Simulation summary

When Mg5Ni3O8(110) [No. 139] is calculated with r2SCAN, the γ_surf is 1.12 J/m^2. When CoMn3Si4(02-21) [No. 146] is calculated with r2SCAN, the γ_surf is 1.93 J/m^2. We ran r2SCAN on C5TaW4(031) [No. 38] and found that its γ_surf is 3.79 J/m^2. When CuAu-I-type GaSb0.5As0.5(113) is calculated with r²SCAN+rVV10, the γ_surf is 0.78 J/m^2. When the (10-11) surface of Sc4NbS8 [R-3m] is calculated with r2SCAN, the γ_surf is 0.44 J/m^2. When the (10-13) surface of CrRu3Al2 [P-3m1] is calculated with r2SCAN, the γ_surf is 2.61 J/m^2. When GaMn6Nb6Si4Zn(01-11) [No. 143] is calculated with r2SCAN, the γ_surf is 2.17 J/m^2. We ran r²SCAN+rVV10 on CsN2V(110) [No. 227] and found that its γ_surf is 1.43 J/m^2.